Calculated properties

Compound, Space group, System, Theory, Energy relative to the unstrained cell [meV/atom], "Mean in-plane stress, positive in tension [GPa]"
CoCuSi2, Pmc21, "+2.25% biaxial strain in the (001) plane, other dimensions held", PET-OMAD-S (machine-learned potential), 11.94, 6.609